DFT results

permanganate of potash (001) (space group Pnma), outermost layer O, subsurface O and K, from the bulk band edges
functional: r2SCAN meta-GGA
electron affinity χ: 5.59 eV

ordered Mg₀.₇₅Zn₀.₂₅O (010) (space group Cmmm), outermost layer MgZnO₂, subsurface Mg₂O₂, from the bulk band edges
functional: r2SCAN meta-GGA
electron affinity χ: 1.28 eV

Cs2RbCo(CN)6 (space group P21/c), (010) surface, ending in N (out of CN2) over CN (out of CN2), C, Cs, N, C, RbCo, C, N, Cs, C, CN2, CN2 and C, from the bulk band edges
functional: HSE06 hybrid DFT
electron affinity χ: 1.81 eV

Ag₂GaBS₄ (102) (space group I4̄), outermost layer 2 S, subsurface Ag₂GaBS, from the bulk band edges
functional: HSE06 hybrid DFT
electron affinity χ: 3.61 eV

Mg₂CdZn₂Se₅ (010) (space group Imm2), outermost layer ZnSe, subsurface MgSe, from the bulk band edges
functional: r2SCAN+rVV10
electron affinity χ: 4.26 eV

CoRuF₆ (0001) (space group R3̄), outermost layer a half-occupied layer of Co, subsurface 3 F, from the bulk band edges
functional: r2SCAN+U
electron affinity χ: 7.02 eV

potassium hydrogen phosphoramidate (010) (space group P2₁/c), outermost layer 3 O, subsurface PH₃, from the bulk band edges
functional: HSE06 hybrid DFT
electron affinity χ: 1.19 eV

lead(II) titanate (100) (space group P2/c), outermost layer a half-occupied layer of Pb, subsurface O, from the bulk band edges
functional: HSE06 hybrid DFT
electron affinity χ: 1.59 eV

Ba₃Y₂WO₉ (011̄1) (space group P3̄m1), outermost layer O, subsurface Ba, from the bulk band edges
functional: HSE06 hybrid DFT
electron affinity χ: 1.10 eV

SrGeWO6 (space group P312), (0001) surface, ending in half a plane of Sr over 3 O, from the bulk band edges
functional: HSE06 hybrid DFT
electron affinity χ: 1.55 eV

AgPO3 (space group P21/c), (10-1) surface, ending in O over Ag, PO2, O and P, from the bulk band edges
functional: r2SCAN meta-GGA
electron affinity χ: 4.18 eV

Be₂GeSiAs₄ (110) (space group I4̄), outermost layer As, subsurface BeSi, from the bulk band edges
functional: HSE06 hybrid DFT
electron affinity χ: 4.24 eV